Calculated properties

RbDy2CuSe4 (Cmcm) was studied in PBEsol, harmonic, where its mean force constant of Cu by PBEsol equals 66 N/m.

CsNd2CuSe4 (Cmcm) was studied in PBEsol, harmonic, where its mean force constant of Cu by PBEsol equals 55 N/m.